Computed values

Within DD-PBE0 on HSE06 geometries, the $\mathrm{Li_{i}}$–$\mathrm{Ca_{Ga}}$ complex in monoclinic Ga$_2$O$_3$ (charge +1, spin 1/2, on the Ga site with 6 O at a mean 2.00 Å, about C1 symmetry, nucleus: O with 3 Ga at 1.86 to 1.95 Å, 2.77 Å from the atom with the most spin) is found to have an isotropic hyperfine parameter a for ¹⁷O of -7.58 MHz, an electron–nuclear dipolar coupling constant T for ¹⁷O (A∥ = A$_{iso}$ + 2T) of -6.69 MHz, a ¹⁷O C$_Q$ of 6.79 MHz and a Voronoi atomic spin population ρ of 0.035 electrons.
Within PBEsol ΔSCF on r2SCAN+rVV10 geometries, a Mo atom (in F5Mo; bonded to 5 F, and to O of the surface) of reacted MoF6 (split into F5MoO (with O from the slab, on In) and F (on In)) on fluorinated bixbyite In$_2$O$_3$(111) at a bridging F coverage of 3.4 nm⁻² (coverage 0.56 per nm²) (remark: its lab check passed, but had no case like this; its calibration, in a metal, may not carry over; other products may be lower; less sure, as electrons probably drifted into a level that the hole pulls down; functionals disagree widely; less sure for a transition metal in a compound) is found to have a Mo 3d5/2 binding energy (referenced to the vacuum level of the adsorbate-free surface, calibrated to one measured line) of 238.80 eV.
An O atom (bonded to 1 In, 1 Ga and 2 Zn; 3.22 Å from the defect) at interstitial H (charge +1; as a hydroxyl; nearest metals Zn at 2.4 Å, Zn at 2.5 Å, Zn at 2.5 Å, In at 2.6 Å and In at 3.0 Å) in amorphous indium gallium zinc oxide with an atomic ratio of In:Ga:Zn = 2:1:2 was studied in HSE06 on r2SCAN geometries (remark: such values missed their lab check; a learned potential made the glass; includes a lasting rearrangement of the glass), where its C_Q (e²qQ/h) of ¹⁷O equals 1.89 MHz.
An O atom (neighbours Ga at 1.85 Å (which has 4 O), Ga at 1.92 Å (4 O), Ga at 1.99 Å (4 O); 2.22 Å from the defect) at an O vacancy (charge +2; the missing O was bonded to 4 Ga; nearest metals Ga at 1.9 Å, Ga at 2.1 Å, Ga at 2.2 Å, Ga at 2.4 Å and Ga at 3.6 Å) in a-Ga-Zn-O (cation ratio Ga:Zn = 5:1) (1 eV broadening, energy scale calibrated to ZnO's measured peak) was studied in LAK with a full core hole on r2SCAN geometries (remark: such values missed their lab check; a learned potential made the glass), where its rising-edge energy at 0.25 Mb in the O K-edge absorption spectrum equals 532.65 eV, its centre of gravity of the oxygen K-edge X-ray absorption spectrum over 528–548 eV equals 538.53 eV, its energy of the 1st of 2 peaks in the oxygen K-edge X-ray absorption spectrum equals 533.9 eV and its energy of the 2nd of 2 maxima in the oxygen K-edge X-ray absorption spectrum equals 537.5 eV.